We ran PBEsol on rescaled r²SCAN geometries on (10-10) cleavage through a layer of interstitial H in hexagonal Si$_3$N$_4$ (trisilicon tetranitride) (P6$_3$/m, #176) (β-Si$_3$N$_4$ structure, H areal density 4.53 nm⁻² (1 per primitive 2D cell), charge-neutral cell, cleaved at an interlayer spacing of 1.24 Å, both surfaces Si-terminated) (remark: not checked against measurements; may be of another magnetic state; may depend on the slab's thickness) and found that its relaxed ΔW$_{sep}$ per H atom (bulk-to-surface E$_{seg}$, negative if embrittling) is -3.29 eV, its relative shift of the relaxed separation work from the pure-crystal value is -51.6 % and its relaxed cleavage energy (sum over both faces) is 2.23 J/m2.